r2SCAN+rVV10 predicts that a gallium dopant on a tin site (Ga(Sn)) (site 1 of 2) in tetragonal BeZnSn2As4 in I-4 (1 of 10 replaced) has a computed largest eigenvalue gap in the neighborhood of the Fermi level of 0.915 eV and a computed occupied-unoccupied gap of 0.000 eV.

PBEsol predicts that a titanium dopant on a ruthenium site (Ti(Ru)) in orthorhombic RuB2 in Pmmn (1 of 8 replaced) has a D(E) averaged from about 0.4 eV below to about 0.4 eV above EF of 0.238 states/eV per atom.

r2SCAN predicts that trigonal Hf3TiP4 (11-20) in P3m1 (film 5.4 angstroms in thickness) has a work function Φ of 4.14 eV.

SevenNet-0 (machine-learned potential) gives a platinum dopant on a vanadium site (Pt(V)) in CsCl-type VRu (1 of 16 replaced) a substitution energy of -0.16 eV.

r2SCAN+rVV10 gives hexagonal VIrGa (10-10) in P-62m (film 18.6 angstroms in thickness) (remark: doubtful: the cells may be in different spin or electronic states, so their differences needn't come from the stated change) a D(E) averaged from about 0.2 eV below to about 0.2 eV above EF of 0.665 states/eV per atom.

r2SCAN gives tetragonal La3AuGa2 (110) in P4/mmm (film 5.3 angstroms in thickness) a computed band gap Eg of 0.00 eV.

HSE06 gives monoclinic HfTaNiSi2 (010) in C2/m (film 3.8 angstroms in thickness) (remark: doubtful: it includes the strain energy of another functional's geometry) a surface energy γ of 2.50 J m⁻².

r2SCAN+D3(BJ) gives orthorhombic AuInTe2 in Pccm a cell volume per atom of 32.5 Å3/atom.

LDA predicts that a silver dopant on a copper site (Ag(Cu)) in tetragonal NpCu2Ge2 in I4/mmm (1 of 10 replaced) (remark: doubtful: it includes the strain energy of another functional's geometry) has a substitution energy of 0.60 eV.

r2SCAN gives Cd substituting for In in AgInHfS4 in Imma (1 in 4) a cell length a of 7.425 Å, a unit-cell parameter b of 7.657 Å, a cell parameter along the c axis of 11.10 Å, a doped-site bond distance d_avg, averaged over the 6 nearest neighbours of 2.705 Å and a relative change in volume per atom of 0.188 %.

r2SCANh predicts that rhombohedral CsCrSe2 in R3m has a highest spin magnetic moment among all atomic sites of 3.211 μ_B.

LDA predicts that orthorhombic Au3In2Bi (010) in Cmcm (film 11.5 angstroms in thickness) has a D(E) averaged from about 0.2 eV below to about 0.2 eV above EF of 0.396 states/eV per atom.